First-principles data

otherwise H-passivated Si(110) surface, reaction SiH2Cl2(g) → SiHCl2* + H* (dissociative adsorption) at two bonded surface atoms (bare Si and bare Si), slab model with a 1.25 nm² lateral cell by transition-state theory on r2SCAN+rVV10 (remark: this method missed its lab check on barriers) -> common logarithm of the barrier-crossing frequency per free site, in s⁻¹, from the gas at 1 Torr and 400 °C 1.4, common logarithm of the barrier-crossing frequency per free site, in s⁻¹, from the gas at 1 Torr and 600 °C 1.4, common logarithm of the barrier-crossing frequency per free site, in s⁻¹, from the gas at 1 Torr and 800 °C 1.4, common logarithm of the barrier-crossing frequency per free site, in s⁻¹, from the gas at 1 Torr and 1000 °C 1.4, log10 of the surface reaction rate constant in s⁻¹, starting from the adsorbed state, at 400 °C 9.7, log10 of the surface reaction rate constant in s⁻¹, starting from the adsorbed state, at 600 °C 10.2